According to transition-state theory on ωB97M-V//r²SCAN+rVV10, the reaction O-H* + Hf(NO3)4 → O-Hf(NO3)3* + HNO3 on hydroxylated (1̄11) surface of monoclinic ZrO₂, with 4.5 bridging OH groups per nm² (at a gas pressure of 10 Pa, in a 1.33 nm² simulation cell) (remark: not checked against measurements) has an Arrhenius-form activation energy for release of the gaseous product from the surface at 250 °C of 1.00 eV and a log10 of the desorption rate constant of the gaseous product in s⁻¹ at 250 °C of 8.7.

At the transition-state theory on optB88-vdW//r²SCAN+rVV10 level, the reaction N-H* + MoCl5 → N-MoCl4* + HCl on (101)-oriented α-cristobalite SiO₂ capped with 4.9 NH₂ per nm² of surface (at a gas pressure of 10 Pa, in a 1.63 nm² simulation cell) (remark: not checked against measurements; the adsorbed by-product has given its proton to another atom; the slab has a lower form; the surface is metastable, as it has a lower form) shows an Arrhenius-form activation energy for release of the gaseous product from the surface at 250 °C of 0.70 eV and a log10 of the desorption rate constant of the gaseous product in s⁻¹ at 250 °C of 9.9.

At the transition-state theory on HSE06-D3(BJ)//r²SCAN+rVV10 level, the reaction N-H* + HfCl4 → N-HfCl3* + HCl on amorphous Si₃N₄ with surface densities of 4.3 NH₂ and 4.3 NH per nm² (at a gas pressure of 10 Pa, in a 1.16 nm² simulation cell) (remark: not checked against measurements; its edge-sharing tetrahedra may be unusually reactive; one patch of a glass that a learned potential made; the slab has a lower form) shows an Arrhenius-form activation energy for release of the gaseous product from the surface at 250 °C of 0.44 eV and a log10 of the desorption rate constant of the gaseous product in s⁻¹ at 250 °C of 11.6.

At the transition-state theory on HSE06-D3(BJ)//r²SCAN+rVV10 level, the reaction OH* + aniline → NHPh* + H2O on a-Ta₂O₅ slab with 4.7 surface OH per nm² (at a gas pressure of 10 Pa, in a 1.27 nm² simulation cell) (remark: not checked against measurements; one patch of a glass that a learned potential made; the slab has a lower form) shows an Arrhenius-form activation energy for release of the gaseous product from the surface at 250 °C of 0.40 eV and a log10 of the desorption rate constant of the gaseous product in s⁻¹ at 250 °C of 12.3.